[PBE] Sr2ScMnO5F (Pmmm, no. 47) (remark: not the ground state; doubtful): density of electronic states g(E) within roughly 0.2 eV on either side of the Fermi level = 0.115 states/eV per atom, electron spin polarization in an energy window around EF = 91.53 %
[AM05] Zn3SeTe2 (P3m1, no. 156): effective mass of electrons = 0.09 m0
[PBEsol+U] Y2GeTiO6 (R32, no. 155): computed band gap = 0.83 eV
[PBE] GeC5Si2 (Cm), +2% uniaxial strain along [100], other dimensions held: total energy per atom referenced to zero strain = 6.678 meV atom⁻¹, uniaxial stress (tension positive) = 11.04 GPa
[MS2] BaSrHf2O6 (Imm2, no. 44): effective mass of electrons = 0.59 m0
[r²SCAN] MnGeS2 (C2/m), -1.5% biaxial strain in the (001) plane, other dimensions held: computed band gap = 0.46 eV
[PBE] Cd3Zn5S5Se3 (Cm), -0.8% uniaxial strain along [010]: longest center-to-vertex distance in the Cd coordination polyhedron = 2.641 Å, average Poisson strain = 0.235 %
[PET-OMAD-S (machine-learned potential)] WAg (Pmma, no. 51): E_form = 0.64 eV atom⁻¹
[TPSS] Ti4CdSnC2 (P-6m2, no. 187), lattice fixed to that of Zr4CdSnC2: density of electronic states g(E) within roughly 0.2 eV on either side of the Fermi level = 0.614 states/eV per atom
[PBE+D3(BJ)] SnGeSb4Se8, sheet (remark: doubtful): IP = 5.46 eV
[PBEsol] BaPbZr2O6 (Amm2, no. 38), (001) in-plane biaxial strain of -2.4%: longest center-to-vertex distance in the O coordination polyhedron = 2.308 Å, relative change in the (001) interplanar spacing = 2.697 %
[rSCAN] PdPtGe (Pm, no. 6): density of electronic states g(E) within roughly 0.2 eV on either side of the Fermi level = 0.224 states/eV per atom
[LDA] PdFe (Pm-3m, no. 221) (remark: not the ground state): atomic volume = 13.0 Å³/atom
[r2SCAN+rVV10] WReSSe3 (P3m1, no. 156) (remark: doubtful: it includes the strain energy of another functional's geometry): E_form = -0.42 eV atom⁻¹
[PBE] HfSn3O8 (Pmmm, no. 47): effective mass of electrons = 0.24 m0
[HSE06@PBE] Cs2SnBr3I3 (R3m, no. 160), (11-20) in-plane biaxial strain of -1%: computed lowest direct band-gap energy E_dir = 1.374 eV; vs experimental value: unstrained Cs2SnBr3I3 (cubic, Fm-3m): band gap 1.43 eV
[SevenNet-l3i5 (machine-learned potential)] ThOSe (thorium oxyselenide) (P4/nmm, no. 129): single-crystal elastic constant C44 = 44.93 GPa, νH = 0.317, longitudinal sound speed in the polycrystalline material = 4.343 km/s, polycrystalline shear wave velocity = 2.246 km/s, Debye temperature from elastic constants = 278.9 K; vs experimental value: Debye temperature 368 K (PbFCl type, calorimetric, extrapolated to 0 K)
[EAM (force field)] CoAg2Cu (R3m, no. 160), under uniaxial strain of -3% in the [0001] direction, other dimensions fixed: total energy per atom referenced to zero strain = 9.236 meV atom⁻¹, uniaxial stress (tension positive) = -7.063 GPa
[PET-OMat-S (machine-learned potential)] PtCo2GaAl2 (Cmmm, no. 65): atomic volume = 12.9 Å³/atom
[PBE+D3] CdZn3S2Te2 (P-4m2), +1.6% biaxial strain in the (001) plane: hole effective mass (harmonic mean over directions) = 0.238 m0, total energy per atom referenced to zero strain = 2.247 meV atom⁻¹, avg. in-plane stress (+ = tension) = 0.921 GPa
[Tersoff (force field)] Si3C (P-4m2, no. 115), (001) in-plane biaxial strain of +3.6%: lowest Γ-point phonon frequency excluding acoustic modes (imaginary reported as negative) = 331.6 cm^-1
[PBE0@PBE] CO2 (carbon dioxide) (P3_221, no. 154), at a pressure of 4 GPa: computed band gap = 9.42 eV
[PBEsol] ordered W0.75Mo0.25O3 (P4mm, no. 99) (remark: doubtful): effective mass of electrons = 0.23 m0
[PBEsol] MnFeSb (P4/nmm, no. 129): magnetic moment = 0.00 μB per atom
[PBEsol] GaSn3 (Fm-3m, no. 225), at a pressure of 6 GPa: computed band gap = 0.00 eV
[GFN1-xTB (tight binding)] Al5As4Sb (R3m): atomic volume = 22.4 Å³/atom
[WC] CuPt-ordered GaAlAs2 (R3m): computed band gap = 0.73 eV
[WC] L21 Co2FeSi (remark: doubtful): density of electronic states g(E) within roughly 0.2 eV on either side of the Fermi level = 0.897 states/eV per atom, electron spin polarization in an energy window around EF = -56.87 %
[r²SCAN] Na5NiSO2 (P4/mmm, no. 123) (remark: doubtful: the average over energy may be far from the value at the Fermi level itself, and can even change the other way): density of electronic states g(E) within roughly 0.2 eV on either side of the Fermi level = 0.616 states/eV per atom
[PBEsol] KCd4La (F-43m, no. 216): mass per unit volume = 6.684 g cm⁻³, mean NN distance = 3.187 Å, lattice parameter a = 8.544 Å, ⟨d⟩ from the K site to its 16 NNs = 3.582 Å
[LDA] IrCo (R-3m), +3.6% uniaxial strain along [11-20], other dimensions held (remark: doubtful): total energy per atom referenced to zero strain = 27.89 meV atom⁻¹
[r²SCAN] SnBi (I-4m2, no. 119): density of electronic states g(E) within roughly 0.2 eV on either side of the Fermi level = 0.528 states/eV per atom, mean Fermi velocity ⟨vF⟩ = 10.84 10⁵ m/s